First-principles data

## Y4Ga3Si (space group Pmm2)
r2SCAN results
calculated bandgap: 0.00 eV

## Ho4TeSe3 (space group P63/mmc)
r2SCAN results
remark: 4f levels left out
calculated bandgap: 0.00 eV

## Be8Sn8BiAs12P3 (space group C2)
G0W0 with spin-orbit coupling results
calculated bandgap: 1.11 eV

## AgPb7Al16Te32 (space group I422)
HSEsol results
calculated bandgap: 0.00 eV

## Lu7Y8RuO16(O2)8 (space group Cm)
PBE0 results
calculated bandgap: 3.64 eV

## CdBeS2 (space group Pna21)
HSE06 results
calculated bandgap: 3.64 eV

## Ag16Cd7CrSi8O32 (space group C2)
HSE06 results
calculated bandgap: 1.20 eV

## Zn5SeS4 (space group I-4m2)
HSE06 results
calculated bandgap: 2.96 eV